Q: What does DFT-r2SCAN give for Sc3MoSn2N2 [P3m1]?
A: The V/N is 16.2 Å^3/atom.

Task: estimate the DFT-PBEsol result for ZnCd4S4Te [I-4].
Answer: V/N 25.0 Å^3/atom

Task: estimate the DFT-PBEsol result for SrSbAs2 [C2/m].
Answer: V/N 27.2 Å^3/atom

Task: estimate the vdW-DF3-opt2 result for YZr2N3 (yttrium zirconium nitride) [P-3m1].
Answer: V/N 12.7 Å^3/atom

Q: What does DFT-HSE06 give for B3AlP2Sb2 [P3m1]?
A: The V/N is 17.0 Å^3/atom.

Q: What does DFT-r2SCAN give for Ba2HoSbO6 [Fm-3m] (-1.5% biaxial strain in the (001) plane) (remark: not the ground state)?
A: The V/N is 14.6 Å^3/atom.

Task: estimate the PET-MAD-S 1.6+D3(BJ) (machine-learned potential) result for 3R-molybdenum diselenide [R3m] (uniaxial strain ∥ [0001]: -1.6%).
Answer: V/N 20.3 Å^3/atom

Task: estimate the DFT-r2SCAN result for the Mg-Lu-Ag compound Mg2LuAg [F-43m].
Answer: V/N 21.3 Å^3/atom